DFT results

AgCd2AlO4 (I-42m)
functional: r2SCANh
formation energy: -1.64 eV/atom

O17Sc4Si5Sr (P21/m)
functional: r2SCAN+rVV10
formation energy: -3.46 eV/atom